With PET-OMat-S (machine-learned potential), we obtain for RuCoTi₂Si₈ [P2/m] a bulk modulus B<sub>0</sub> of 128 GPa. Calculations on the calcium zirconium titanium oxide Ca<sub>2</sub>ZrTiO<sub>6</sub> [Pmm2, no. 25] with PBE yield a volume per atom of 13.8 Å³ per atom.